{"formula": "WMoN₂", "sg": "Pmm2, #25", "case": "neutral vacant W site (VW), 32-atom cell", "xc": "GGA-PBE", "average displacement of first-nearest-neighbor atoms away from the defect site [Å]": 0.072, "displacement d_max of the most displaced host atom [Å]": 0.099}